Simulation summary

With MS1, we obtain for hexagonal Fr1 Ga1 Te2 (space group P63/mmc, no. 194) (remark: doubtful: it includes the strain energy of another functional's geometry) a formation energy of -0.42 eV per atom. With PBEsol, we obtain for hexagonal Si2 Sr1 (space group P63/mmc, no. 194) an elastic constant C33 of 56.11 GPa, an elastic constant C44 of 47.21 GPa, a Drude plasma energy (mean over directions) of 4.722 eV, a Drude plasma energy (in the basal plane) of 5.192 eV, a Drude plasma energy (along c) of 3.603 eV and a resistivity times mean free path, ρλ (mean over directions) of 16.48 10⁻¹⁶ Ω m². With r2SCAN, we obtain for orthorhombic Ge2 Nb1 Ta1 Zr2 (space group Immm, no. 71) (-3% biaxial strain in the (001) plane) a lattice constant a of 3.728 Å, a lattice constant b of 3.778 Å, a lattice constant c of 15.17 Å, a density of 9.349 g/cm³, a mean distance to the nearest neighbour of 2.714 Å and a shortest distance from Nb to its first shell of neighbours of 2.654 Å. Calculations on rhombohedral F1 Te1 Y1 (space group R-3m, no. 166) with PET-MAD-S 1.6 (machine-learned potential) (remark: without LO-TO splitting) yield a highest zone-center phonon frequency of 418 cm⁻¹. Calculations on CsMgCuSe2 (space group Cmme) with HSE06 yield a lattice constant a of 6.537 Å, a lattice constant b of 14.78 Å, a lattice constant c of 6.125 Å, a density of 4.250 g/cm³ and a mean distance to the nearest neighbour of 2.632 Å. Calculations on orthorhombic Ge1 Si3 (space group Pmma, no. 51) (+1% uniaxial strain along [100]) with LDA yield a volume of 20.4 Å³ per atom. Calculations on hexagonal Mg2 O3 Zn1 (space group P-6m2, no. 187) (+2% biaxial strain in the (0001) plane) with GW (G0W0 from r2SCAN) yield a computed smallest direct gap of 4.568 eV. Calculations on monoclinic Cl4 K1 Rb2 Tl1 (space group P2/m, no. 10) with LDA yield a formation energy of -1.85 eV per atom.